Computed values

ZrMoS4 (space group Pmmn) by r2SCAN+D3(BJ) => maximum distance from Mo to its first-shell neighbors 2.447 Å